DFT results

r²SCAN predicts that FeP3 (P-1) has a shortest Fe–P distance of 2.17 Å and a distance between nearest phosphorus atoms of 2.17 Å.

r²SCAN predicts that Y3Cu3Zn8 (#71) has a real part of the dielectric constant at a wavelength of 633 nm of -13 and an optical dielectric constant (imaginary part, 633 nm) of 17.

r2SCAN+rVV10 gives WMoTeSe3 (#187) an energy separation between the two highest valence bands of 1.10 eV.

r²SCAN predicts that Rh4PdPt3 (#12) has a 11 component of the elastic stiffness tensor in Voigt notation of 387 GPa, a 12 component of the elastic stiffness tensor in Voigt notation of 198 GPa, a 13 component of the elastic stiffness tensor in Voigt notation of 162 GPa, a 22 component of the elastic stiffness tensor in Voigt notation of 379 GPa, a 23 component of the elastic stiffness tensor in Voigt notation of 194 GPa and a 33 component of the elastic stiffness tensor in Voigt notation of 407 GPa.

r2SCAN+rVV10 gives FrAgCu2Se2 (#12) a shortest Cu–Se distance of 2.27 Å, a shortest Ag–Se distance of 2.53 Å and a shortest Fr–Se distance of 3.65 Å.

r²SCAN gives La2Rh5Zn2In (#127) a L* (CIELAB colour) of 76, an a* coordinate in CIELAB color space of 0.00, a b* (CIELAB color) of 7 and a CIELAB chroma of 7.

r²SCAN gives BiMgO2F (P4mm) an electron effective mass of 0.39 m₀.

r²SCAN predicts that ZrTi2Pd9 (#123) has a heat of formation of -0.7 eV/atom.

r2SCAN shifted to the HSE06 gap predicts that RuIn3 (P42/mnm) has an ordinary index no at 589 nm (E ⊥ c) of 5.16 and a refractive index along the c axis at 589 nm of 3.94.

r2SCAN shifted to the HSE06 gap predicts that Ba2RhTaO6 (#225) has a n(0) of 2.26, an ε_inf of 5.11, a n(589 nm) of 2.33, a Vd of 24, a direct-transition absorption onset at α = 1 × 10⁴ cm⁻¹ of 3.43 eV and a theoretical offset of the absorption onset above the band gap of 0.38 eV.

r²SCAN predicts that LaAg2O4 (#15) has a mean Bader atomic volume of silver of 14.7 Å³, a mean Bader atomic volume of lanthanum of 17.7 Å³ and a mean Bader atomic volume of oxygen of 12.4 Å³.

r²SCAN predicts that Ag3CrS4 (Pmn21) has a saturation magnetisation μ_0M_s of 0.067 T and a spin polarisation P(EF) of 100 %.

r²SCAN gives Ag3OF2 (Pnma) a principal component of the electric field gradient at the oxygen site of 4.14 ×10²¹ V/m², a (Vxx − Vyy)/Vzz at the O site of 0.78, an absolute value of the nuclear quadrupole coupling constant of oxygen of 2.56 MHz and a highest pure quadrupole resonance frequency of oxygen of 0.702 MHz.

r2SCAN+U predicts that MgFe4(PO4)4 (#2) has a mean Bader atomic volume of magnesium of 4.7 Å³, a mean Bader atomic volume of iron of 11.5 Å³, a mean Bader atomic volume of phosphorus of 2.8 Å³ and a mean Bader atomic volume of oxygen of 17.4 Å³.

r²SCAN predicts that FeZn6 (#225) has a bulk modulus of 95 GPa.

r²SCAN gives LiCd2IO6 (#148) an electron effective mass of 0.34 m₀.